Computed values

Calculations on the (0001) surface of Tl3V5O14 (P31m) with r2SCAN (remark: may be polar) yield an E_surf of 0.56 J/m².

Calculations on a TbRhAs(101) slab (Pnma, #62) with r2SCAN yield an E_surf of 1.07 J/m².

Calculations on the (110) surface of NdMg2Ag (Fm-3m) with r2SCAN yield an E_surf of 0.90 J/m².

With r2SCAN, we obtain for the (10-12) surface of CoRu3 (P-6m2) an E_surf of 2.85 J/m².

Calculations on a Li3GdBr6(33-1) slab (C2, #5) with r2SCAN+rVV10 yield an E_surf of 0.27 J/m².

Calculations on the (001) surface of HfTa4Mo5 (P4/mmm) with r2SCAN yield an E_surf of 2.60 J/m².

With r2SCAN, we obtain for a B2 TiOs(310) slab an E_surf of 3.49 J/m².

With r2SCAN+rVV10, we obtain for a bismuth disulfide(311) slab (C2/m, #12) an E_surf of 0.49 J/m².

Calculations on a TmPt3Ga2(11-20) slab (P63/mmc, #194) with r2SCAN yield an E_surf of 1.50 J/m².

Calculations on an ordered Ta0.0625Nb0.9375B(111) slab (Cmm2, #35) with r2SCAN yield an E_surf of 3.50 J/m².

Calculations on an Ir4Si5(100) slab (P21/m, #11) with r2SCAN+rVV10 yield an E_surf of 2.37 J/m².

Calculations on an Ag2HgSnTe4(001) slab (I-42m, #121) (another cut of the same face) with r2SCAN+rVV10 yield an E_surf of 0.69 J/m².

Calculations on a HgAlI4(01-1) slab (P-1, #2) with r2SCAN+rVV10 yield an E_surf of 0.18 J/m².

With r2SCAN, we obtain for a HfVTc(121) slab (Imma, #74) an E_surf of 2.90 J/m².

With r2SCAN, we obtain for a HfZr2(30-31) slab (P6/mmm, #191) an E_surf of 2.06 J/m².

With r2SCAN+rVV10, we obtain for the (101) surface of Cs2WO4 (Pnma) an E_surf of 0.31 J/m².